strontium magnesium niobate (P-3m1) by DFT (r2SCAN) → cell volume per atom 12.8 Å³/atom
CuAuS3 (C2/c) by DFT (r2SCAN) → cell volume per atom 21.7 Å³/atom